Simulation summary

bare ruthenium(0001), bis(cyclopentadienyl)ruthenium adsorbed on a full inhibitor layer of butanethiol (bound by BuSH → C4H9S* + ½ H2; 5.7 per nm²), less one molecule per cell,, 1.57 nm² supercell, gas pressure 10 Pa by transition-state theory on r²SCAN+rVV10 (remark: not checked against measurements; with estimated vibrations) => common logarithm of the fraction of sites occupied by the intact molecule at equilibrium at 250 °C, disregarding reactions -7.7
bare TiN(100), dicarbonyl(methylcyclopentadienyl)(nitrosyl)molybdenum adsorbed on a full inhibitor layer of acetylacetone (enol) (bound by Hacac → C5H7O2* + ½ H2; 3.4 per nm²), 1.78 nm² cell, gas at 10 Pa by transition-state theory on rev-vdW-DF2//r²SCAN+rVV10 (remark: not checked against measurements; its electronic state is in doubt; with estimated vibrations) => common logarithm of the fraction of sites occupied by the intact molecule at equilibrium at 250 °C, disregarding reactions -10.5
amorphous SiO2 with 4.1 OH per nm², MoO2Cl2 adsorbed on a full inhibitor layer of 1,2,4-triazole (bound by triazole + OH* → C2H2N3* + H2O; 3.4 per nm²), less one molecule per cell,, 1.45 nm² cell, gas at 10 Pa by transition-state theory on optB88-vdW//r²SCAN+rVV10 (remark: not checked against measurements; one patch of a glass that a learned potential made; the slab has a lower form; with estimated vibrations) => common logarithm of the fraction of sites occupied by the intact molecule at equilibrium at 400 °C, disregarding reactions -5.3
bare copper(111), bis(ethylcyclopentadienyl)ruthenium adsorbed on a full inhibitor layer of aniline (bound by aniline → C6H6N* + ½ H2; 5.4 per nm²), less one molecule per cell,, 1.48 nm² supercell, gas pressure 10 Pa by transition-state theory on rev-vdW-DF2//r²SCAN+rVV10 (remark: not checked against measurements; with estimated vibrations) => common logarithm of the fraction of sites occupied by the intact molecule at equilibrium at 250 °C, disregarding reactions -9.3
bare molybdenum(110), MoOF4 adsorbed on a full inhibitor layer of aniline (bound by aniline → C6H6N* + ½ H2; 2.6 per nm²), 1.54 nm² supercell, gas pressure 10 Pa by transition-state theory on r²SCAN+rVV10 (remark: not checked against measurements; each molecule is taken to wait as the bound ion; the adsorbed precursor is ionized, so this holds only at about one per cell; with estimated vibrations) => common logarithm of the fraction of sites occupied by the intact molecule at equilibrium at 400 °C, disregarding reactions -0.1
W(110), with half a layer of O in threefold hollows (2×1), tetrakis(ethylmethylamido)hafnium adsorbed, 1.13 nm² cell, gas at 10 Pa by transition-state theory on rev-vdW-DF2//r²SCAN+rVV10 (remark: not checked against measurements; crowded by its periodic images) => common logarithm of the fraction of sites occupied by the intact molecule at equilibrium at 250 °C, disregarding reactions -0.7
amorphous Al2O3 with 7.2 OH per nm², MoF6 adsorbed on a full inhibitor layer of (dimethylamino)trimethylsilane (bound by SiMe3(NMe2) + H* → SiC3H9* + C2H7N; 2.7 per nm²), 1.11 nm² cell, gas at 10 Pa by transition-state theory on HSE06-D3(BJ)//r²SCAN+rVV10 (remark: not checked against measurements; one patch of a glass that a learned potential made; the slab has a lower form; with estimated vibrations) => common logarithm of the fraction of sites occupied by the intact molecule at equilibrium at 400 °C, disregarding reactions -8.5
a-Si3N4 with 4.3 NH2/nm² and 4.3 NH/nm², RuO4 adsorbed on a full inhibitor layer of hexafluoroacetylacetone (enol) (bound by Hhfac + NH2* → C5HO2F6* + NH3; 1.7 per nm²), less one molecule per cell,, 1.16 nm² supercell, gas pressure 10 Pa by transition-state theory on HSE06-D3(BJ)//r²SCAN+rVV10 (remark: not checked against measurements; one patch of a glass that a learned potential made; the slab has a lower form; with estimated vibrations) => common logarithm of the fraction of sites occupied by the intact molecule at equilibrium at 250 °C, disregarding reactions -5.9
amorphous HfO2 with 6.7 OH/nm², bis(cyclopentadienyl)dimethylhafnium adsorbed on a full inhibitor layer of acetic acid (bound by AcOH + OH* → C2H3O2* + H2O; 6.7 per nm²), less one molecule per cell,, 1.19 nm² supercell, gas pressure 10 Pa by transition-state theory on rev-vdW-DF2//r²SCAN+rVV10 (remark: not checked against measurements; one patch of a glass that a learned potential made; with estimated vibrations) => common logarithm of the fraction of sites occupied by the intact molecule at equilibrium at 250 °C, disregarding reactions -8.7
amorphous Ta2O5 with 4.7 OH per nm², MoO2Cl2 adsorbed on a full inhibitor layer of acetic acid (bound by AcOH + OH* → C2H3O2* + H2O; 3.9 per nm²), 1.27 nm² cell, gas at 10 Pa by transition-state theory on optB88-vdW//r²SCAN+rVV10 (remark: not checked against measurements; one patch of a glass that a learned potential made; the slab has a lower form; with estimated vibrations) => common logarithm of the fraction of sites occupied by the intact molecule at equilibrium at 400 °C, disregarding reactions -5.2
amorphous WO3 with 4.1 OH per nm² (a model of tungsten's native oxide), dimethylbis(methylcyclopentadienyl)hafnium adsorbed, 1.46 nm² cell, gas at 10 Pa by transition-state theory on optB88-vdW//r²SCAN+rVV10 (remark: not checked against measurements; one patch of a glass that a learned potential made) => common logarithm of the fraction of sites occupied by the intact molecule at equilibrium at 250 °C, disregarding reactions -3.4